First-principles data

formula & symmetry & theory & energy of mixing from Ga2AlP3 and In2AlP3 in the Imm2 structure [meV/atom] \\
\hline
InGaAlP$_3$ & Cm & GGA-PBE & 6.354 \\